Simulation summary

Formula  Space group  Case  Functional  Remark  Result
Y3AuAl3Si2  P31m  -  rev-vdW-DF2  -  density of states within about 0.4 eV of the Fermi energy 0.454 states/eV per atom
CdHg2STe2  Imm2  (100) surface, 4.5 Å film  SCAN+rVV10  -  ionization energy 5.2 eV
monoclinic InSbTe4  C2/m  (010) slab, film thickness 4.3 Å  DFT (r2SCAN)  doubtful: it includes the strain energy of another functional's geometry  specific surface energy 0.1 J m⁻²
rhombohedral SrNiF6  R-3m  (11-20) slab, film thickness 10.7 Å  r2SCAN+rVV10  -  specific surface energy 0.4 J m⁻²
Pt11In5  P2/m  neutral Pt vacancy (site 1 of 7), 32-atom cell, Pt-rich  SOGGA11  doubtful: it includes the strain energy of another functional's geometry  E_f 1.2 eV
monoclinic In2Ga2N3As  Cm  F_i (q = 0) defect, supercell size: 32 atoms  HSE12s  -  density of states within about 0.4 eV of the Fermi energy 0.057 states/eV per atom
rhombohedral Mn5Al8  -  Ir_Al defect (next to 9 Al and 3 Mn), 1/16 substitution  DFT (PBEsol)  -  density of states within about 0.4 eV of the Fermi energy 0.649 states/eV per atom; spin polarization ratio near the Fermi energy -7.98 %; total spin magnetic moment of the cell 2.522 μB; largest single-site spin moment (m_max) 0.961 μB
trigonal RhCoCu2Al6  P3m1  -  DFT (PBEsol)  -  density of states within about 0.4 eV of the Fermi energy 0.350 states/eV per atom
triclinic Sb2S3  P-1  two-dimensional crystal, number of layers: 2  HSE06+D3  -  cleavage energy 0.2 J m⁻²
orthorhombic CoTeBr  Pmmn  Te_Co (q = 0) defect, supercell size: 24 atoms  PBEsol+DMFT  -  maximum dynamically screened moment of a d shell in the paramagnetic state 0.273 μB; highest instantaneous on-site magnetic moment of the d electrons 1.393 μB
CaGe2O5  Pbam  As substituting for O (site 1 of 4), 1 in 20  r2SCAN0  doubtful  theoretical largest energy gap near the Fermi level 2.066 eV
ScPd  Cmcm  (001) surface, 8.9 Å film  MS-PBEl  doubtful: it includes the strain energy of another functional's geometry  specific surface energy 1.5 J m⁻²
rhombohedral KNbO3  -  Pb_K defect, 1/7 substitution  rev-vdW-DF2  doubtful  theoretical largest energy gap near the Fermi level 1.601 eV; theoretical energy separation between the highest filled and lowest empty states 0.000 eV
monoclinic HfVW2O10  Cm  -  DFT (r2SCAN)  -  mean atomic volume 13 Å^3/atom
hexagonal Mn6Ge2P  P-62m  -  r2SCAN+rVV10  -  density of states within about 0.4 eV of the Fermi energy 0.388 states/eV per atom; spin polarization ratio near the Fermi energy -40.37 %; largest single-site spin moment (m_max) 3.376 μB
rhombohedral Ba4N2FBr  R-3m  O_N defect, 1/8 substitution  DFT (PBEsol)  -  theoretical largest energy gap near the Fermi level 0.779 eV; theoretical energy separation between the highest filled and lowest empty states 0.000 eV